DFT results

TiHf$_2$S$_6$ in P$\bar{3}$1m; HSE06; calculated minimum direct band gap 2.015 eV
RbMgP in P4/nmm; PBEsol; bulk elastic modulus 28 GPa
Sc3N in R-3c, -0.5% biaxial strain in the (10-10) plane; PBEsol; mean density of states in a window of roughly ±0.2 eV centred on E$_F$ 1.304 states/eV per atom; strain energy per atom 0.526 meV/atom; avg. in-plane stress (+ = tension) -0.937 GPa
CaNiO2 in P4/mmm; optB88-vdW; magnetic moment 0.1 Bohr magnetons per atom
Ta3ZnN in Cmcm, at 6 GPa; HSE06; atomic volume 14 Å3/atom
Sr$_2$SnH$_8$ in C2/m; PBEsol; calculated E$_{gap}$ 2.1 eV
UNiSn5 in P4/mmm; LDA; mean density of states in a window of roughly ±0.2 eV centred on E$_F$ 1.421 states/eV per atom; near-E$_F$ spin polarization 53.62 %; largest on-site spin moment 1.849 Bohr magnetons
hexagonal WC in P-6m2; r2SCAN; a 2.912 Å; c 2.837 Å; crystallographic density D$_x$ 15.61 g/cc; mean nearest-neighbour (NN) spacing 2.200 Å; d$_{min}$(C–first shell) 2.200 Å; longest center-to-vertex distance in the C coordination polyhedron 2.200 Å; vs measured: a = 2.906, c = 2.837 Å (X-ray diffraction), density = 15.77 g/cm³ (hexagonal, X-ray density)
Ti$_4$CoNi$_3$ in Cm, Cm order with 50% unlike pairs; r2SCAN+rVV10; atomic volume 13 Å3/atom
Sb$_2$S$_2$Se in R3m; LDA; direction-averaged hole mass m$_h$ (harmonic mean) 0.189 mₑ
CaV$_4$O$_{10}$ in Pmm2, spins alternating (100) planes; PBEsol; atomic volume 13 Å3/atom
Sr$_2$ZrRuO$_6$ in Fm$\bar{3}$m; r2SCAN; magnetic moment 0.2 Bohr magnetons per atom